DFT results

[PET-OMat-S (machine-learned potential)] NaCl-type GaN: energy relative to the wurtzite structure = 474.1 meV/atom